a free-standing (110) film of 6 cation layers cut from tetragonal (P42/nmc) ZrO2, indexed on a 3.6 × 3.6 × 5.2 Å cell, with 1 H2O taken up on each face per 26 Å² cell by r2SCAN+rVV10 (remark: not checked against measurements; it may have no barrier to the lower form; sensitive to the arrangement of H; only metastable) → average bond length d_avg of O coordinated to 2 metal atoms at the surface with lower E_vac 2.04 Å, avg. O Bader charge (bound to 2 cations, lower-E_vac face) -1.26 e, average bond length d_avg of O coordinated to 3 metal atoms at the surface with lower E_vac 2.16 Å, avg. O Bader charge (bound to 3 cations, lower-E_vac face) -1.36 e, average bond length of 2-fold cation-coordinated OH at the termination with the lower vacuum level 2.19 Å, average Bader charge of OH bonded to 2 cations on the surface with the lower vacuum level -0.68 e
substrate-free film of 5 cation planes cleaved parallel to (111) from a rhombohedral HfO2 crystal (R3), indexed to lattice parameters 5.1, 5.1 and 5.1 Å, clean slab, sides designated by its bulk-truncated polarization by r2SCAN+rVV10 (remark: not checked against measurements; the film left that phase as it relaxed, and what it became depends on the search) → average bond length of 2-fold coordinated O at the positive polar surface 2.01 Å, mean Bader partial charge on oxygen atoms bridging 2 cations at the face toward which the polarization points -1.29 e, average bond length of 3-fold coordinated O at the positive polar surface 2.15 Å, mean Bader partial charge on oxygen atoms bridging 3 cations at the face toward which the polarization points -1.34 e, average bond length of 4-fold coordinated O at the positive polar surface 2.16 Å, mean Bader partial charge on oxygen atoms bridging 4 cations at the face toward which the polarization points -1.34 e